Sb$_{2}$Te$_{3}$ (antimony(III) telluride), two-dimensional structure by PBE+D3(BJ) => electron affinity (EA) 4.13 eV
VSeTe, two-dimensional structure by HSEsol (remark: doubtful) => electron affinity (EA) 4.68 eV
ordered Sb$_{2}$S$_{1.5}$Te$_{1.5}$, two-dimensional structure, isotropic in-plane strain of +0.5% by LAK (remark: doubtful) => electron affinity (EA) 4.95 eV
InGe$_{2}$SbS$_{5}$, two-dimensional structure by PBE (remark: doubtful) => electron affinity (EA) 4.67 eV
MoTe$_{2}$ (molybdenum ditelluride), two-dimensional structure, uniaxial ΔL/L$_{0}$ = +1.5% along the in-plane direction orthogonal to a shortest lattice vector by r²SCAN => electron affinity (EA) 4.00 eV
ordered InTe$_{0.25}$S$_{0.75}$, two-dimensional structure, isotropic in-plane strain of +3% by PW91 (remark: doubtful) => electron affinity (EA) 4.05 eV
ordered Hf$_{0.75}$Zr$_{0.25}$Se$_{2}$, two-dimensional structure, uniaxial Δa/a$_{0}$ = +3%, with a the shortest lattice vector by PBEsol => electron affinity (EA) 5.12 eV
SnO (tin monoxide), two-dimensional structure, uniaxial Δa/a$_{0}$ = +4%, with a the shortest lattice vector by PBEsol => electron affinity (EA) 2.55 eV
ordered GaTe$_{0.5}$Se$_{0.5}$, two-dimensional structure by r²SCAN (remark: doubtful) => electron affinity (EA) 4.23 eV
BiSb$_{3}$Se$_{2}$Te$_{4}$, two-dimensional structure, uniaxial ΔL/L$_{0}$ = +0.8% along the in-plane direction orthogonal to a shortest lattice vector by r²SCAN+rVV10 => electron affinity (EA) 4.31 eV
ordered In$_{0.5}$Ga$_{0.5}$Se, two-dimensional structure by PBEsol (remark: doubtful) => electron affinity (EA) 4.39 eV
Bi$_{2}$Te$_{3}$ (bismuth telluride), two-dimensional structure by HSE06 => electron affinity (EA) 4.29 eV
SnPbF$_{8}$, two-dimensional structure by PBE (remark: doubtful) => electron affinity (EA) 7.80 eV
MoSSe, two-dimensional structure, isotropic in-plane strain of +1.5% by SCAN => electron affinity (EA) 4.41 eV
PbBi$_{2}$Te$_{4}$, two-dimensional structure by HSE06@PBE => electron affinity (EA) 4.16 eV
SnSSe, sheet, -0.8% biaxial strain in its plane by PBE (remark: doubtful) => electron affinity (EA) 5.63 eV